PBEsol predicts that C40 CrSi$_2$ (+1% uniaxial strain along [0001]) has a softest optical mode frequency at q = 0 (negative if unstable) of 204.8 cm-1.
r²SCAN predicts that Sr4CuO5 (I4/m) has a ΔH$_f$ of -2.41 eV atom⁻¹.
HSE06 gives Ti2FePd9 (P4/mmm) a net magnetic moment μ of 0.39 μB/atom.
PET-OMAD-S (machine-learned potential) predicts that BaCa3Se4 (I4/mmm) has a bulk modulus of 47 GPa.
LDA gives Sc$_2$Sb (P4/nmm) an electronic DOS in a window of about ±0.2 eV centered on the Fermi energy of 0.922 states/eV per atom.
HSE06+D3 gives CO$_2$-III (Cmce) a ΔE relative to P42/mnm of 0.30 meV atom⁻¹.
HSE06 gives Sr$_2$CoAl (R3m) a bulk modulus of 26 GPa.
r²SCAN gives ScBiO$_3$ (C2/m) an electron effective mass of 0.83 m_e.